Simulation summary

vanadium dioxide(R) by r2SCAN+U → T_C 74 K, magnetic transition temperature from mean-field theory (MFT) 97 K, Weiss temperature 97 K, magnon band width 100 meV, spin-wave stiffness 85 meV Å², exchange stiffness constant A_ex 1.2 pJ/m; vs experimental value: Curie-Weiss temperature = -720 K (rutile, magnetic susceptibility)
RbNdO2 (space group R-3m) by r2SCAN → m_e* (DOS) 1.4 m_0, effective density of states for electrons at T = 300 K 4e+19 per cm³, energy separation to the next conduction band 2.22 eV, m_h 2.7 m_0, valence band DOS mass 9.9 m_0, valence band effective density of states N_v at 300 K 7.8e+20 per cm³
V-W-Cr compound VW₂Cr (space group Fm3̄m, cubic) by r2SCAN → free-carrier plasma energy without interband screening 6.57 eV, lowest plasmon energy 12.30 eV, percentage of solar radiation absorbed by an opaque slab 36 %, visible transmittance T_vis at a film thickness of 10 nm 15 %, interband ε_2 averaged over 800–2500 nm 41
Na₂HPO₄ (disodium phosphate) (space group P2₁, monoclinic) by r2SCAN → hull distance 0.0 meV atom⁻¹, E_coh 4.58 eV per atom, mass density 2.61 g cm⁻³; vs experimental value: Na2HPO4 (nahpolite, P21/m): density = 2.58 g/cm³
rubidium sodium indium oxide (Rb₂Na₃InO₄) (space group Pnnm, orthorhombic) by r2SCAN → n(O 2p) per atom summed over filled states 5.2, mean energy of the filled oxygen 2p states measured from the valence band edge -0.72 eV
magnesium manganese vanadium oxide (MgMnV₄O₁₂) (space group C2, monoclinic) by r2SCAN+U → formation energy per atom -2.4 eV per atom
CsBeVSe3 (space group Cmcm) by r2SCAN+rVV10 → hull distance 25 meV atom⁻¹, E_coh 4.07 eV per atom, mass density 4.85 g cm⁻³
Ca-Rh-Ir-Ga compound Ca₂RhIr₃Ga₄ (space group P4̄m2, tetragonal) by r2SCAN → imaginary part of the dielectric constant due to interband transitions at 3 eV 11, imaginary part of the dielectric constant due to interband transitions at 5 eV 4.7
K₃O₈P₂V (space group P3̄m1, trigonal) by r2SCAN+U → closest P–O contact distance 1.51 angstrom, closest V–O contact distance 2.02 angstrom, closest K–O contact distance 2.58 angstrom
C₁₀H₁₀BaO₈S₂ (space group C2/c, monoclinic) by r2SCAN+rVV10 → electric field gradient (EFG) V_zz at barium nuclei 4.83 ×10²¹ V/m², EFG asymmetry parameter η at the Ba site 0.34, magnitude of the Ba quadrupole coupling constant 27.6 MHz, maximum barium nuclear quadrupole resonance (NQR) frequency 14.0 MHz, electric field gradient (EFG) V_zz at sulfur nuclei -1.49 ×10²¹ V/m², EFG asymmetry parameter η at the S site 0.55
cesium cadmium indium bromide (CsCdInBr₆) (space group P312, trigonal) by r2SCAN+rVV10 → in-plane (ab) electron effective mass 0.75 m_0, electron m* (∥ c) 0.69 m_0
CaRuAl11 (space group C2/m) by r2SCAN → imaginary part of the dielectric constant due to interband transitions at 0.5 eV 129, imaginary part of the dielectric constant due to interband transitions at 0.75 eV 84, imaginary part of the dielectric constant due to interband transitions at 1 eV 65, imaginary part of the dielectric constant due to interband transitions at 1.25 eV 51, imaginary part of the dielectric constant due to interband transitions at 1.5 eV 40, imaginary part of the dielectric constant due to interband transitions at 2 eV 31
praseodymium ruthenium antimonide (PrRu₄Sb₁₂) (space group Im3̄, cubic) by r2SCAN → bulk modulus B 104 GPa; vs experimental value: bulk modulus = 111 GPa (filled skutterudite)
rubidium potassium ruthenium chloride (RbKRuCl₆) (space group P312, trigonal) by r2SCAN+rVV10 → m_e* (DOS) 12 m_0, effective density of states for electrons at T = 300 K 9.8e+20 per cm³, energy of the next same-spin conduction band above the lowest conduction band 0.03 eV, m_h 21 m_0, valence band DOS mass 9.2 m_0, valence band effective density of states N_v at 300 K 7e+20 per cm³
ordered Cs₂K₀.₅Na₀.₅Sb (space group P6̄m2, hexagonal) by r2SCAN+rVV10 → n(Sb 5p) per atom summed over filled states 4.7, mean energy of the filled antimony 5p states measured from the valence band edge -0.42 eV
yttrium platinum germanide (Y₂PtGe₂) (space group P4/mbm, tetragonal) by r2SCAN → mean net atomic charge of Y from Bader analysis 1.56 e, mean net atomic charge of Pt from Bader analysis -1.43 e, mean net atomic charge of Ge from Bader analysis -0.85 e
Ba₅F₂N₄Ti (space group Amm2, orthorhombic) by r2SCAN → bulk-to-shear modulus ratio 3.05, longitudinal sound velocity v_L 4.01 km s⁻¹, shear-wave speed c_s 1.92 km s⁻¹, average elastic wave velocity v_m 2.15 km s⁻¹, Θ_D 232 K, minimum lattice thermal conductivity κ_min 0.57 W/m-K
Hf2TiNi2Rh2As4 (space group Pm) by r2SCAN → shear modulus of elasticity 66.9 GPa, Young modulus 175 GPa, ν 0.31, mass density 9.66 g cm⁻³, B 155 GPa, Ranganathan–Ostoja-Starzewski anisotropy index 0.13
CFeNa₃O₇Si (space group P2₁/m, monoclinic) by r2SCAN+U → splitting between the top valence band and the next same-spin band 0.00 eV
La-Mg-Cu-Ga compound LaMgCuGa (space group F4̄3m, cubic) by r2SCAN → average Bader volume per La atom 22.6 Å3, average Bader volume per Mg atom 7.6 Å3, average Bader volume per Cu atom 25.1 Å3, average Bader volume per Ga atom 30.3 Å3
tantalum cobalt arsenide (Ta₂CoAs) (space group Amm2, orthorhombic) by r2SCAN → closest Co–As contact distance 2.32 angstrom, closest Ta–Co contact distance 2.63 angstrom
NdCo2In (space group Pmma) by r2SCAN → electric field gradient (EFG) V_zz at indium nuclei 3.04 ×10²¹ V/m², EFG asymmetry parameter η at the In site 0.40, magnitude of the In quadrupole coupling constant 56.8 MHz, maximum indium nuclear quadrupole resonance (NQR) frequency 9.35 MHz
nickel rhodium antimonide (Ni₂RhSb) (space group P4/mmm, tetragonal) by r2SCAN → bulk modulus B 201 GPa
BiO₆PZn₂ (space group Pnma, orthorhombic) by r2SCAN → bulk-to-shear modulus ratio 2.65, longitudinal sound velocity v_L 5.17 km s⁻¹, shear-wave speed c_s 2.59 km s⁻¹, average elastic wave velocity v_m 2.91 km s⁻¹, Θ_D 375 K, minimum lattice thermal conductivity κ_min 1.1 W/m-K
strontium cobalt rhodium arsenide (SrCoRhAs₂) (space group I4̄m2, tetragonal) by r2SCAN → Drude plasma energy ħΩ_p 3.32 eV, root-mean-square Fermi velocity 4.29 ×10⁵ m/s, ρ·λ 21.1 ×10⁻¹⁶ Ω m², minimum plasma frequency 2.54 eV, ω_p,max 3.65 eV, ρλ along the most favorable axis 17.9 ×10⁻¹⁶ Ω m²
Rh-Ta-Al compound Rh₂TaAl (space group I4/mmm, tetragonal) by r2SCAN → density of states at the Fermi level 0.33 per eV per atom
Fr₂PaPo₃ (space group C2/m, monoclinic) by r2SCAN+rVV10 → closest Pa–Po contact distance 3.20 angstrom, closest Fr–Po contact distance 3.72 angstrom
Ti6NbSb (space group Amm2) by r2SCAN → density of states at the Fermi level 0.80 per eV per atom
thallium cadmium tin selenide (Tl₂CdSnSe₄) (space group I4̄2m, tetragonal) by r2SCAN+rVV10 shifted to the HSE06 gap → calculated E_onset − E_g 1.02 eV, photon energy at which the direct absorption coefficient reaches 10 μm⁻¹ 2.45 eV, linear absorption coefficient (direct transitions, 589 nm) 0.67 per μm, ideal solar cell efficiency for a 0.5 μm thick absorber with direct absorption only 10.2 %
hafnium phosphide (Hf₃P) (space group P4₂/n, tetragonal) by r2SCAN → mean net atomic charge of Hf from Bader analysis 0.70 e, mean net atomic charge of P from Bader analysis -2.10 e
Mn2CuSb3 (space group P-4m2) by r2SCAN → average Bader volume per Mn atom 13.1 Å3, average Bader volume per Cu atom 14.5 Å3, average Bader volume per Sb atom 25.0 Å3
CuO₁₆P₄V₃ (space group Pm, monoclinic) by r2SCAN+U → electron effective mass along the b axis 1.5 m_0, electron effective mass m_e* along the a direction 3.0 m_0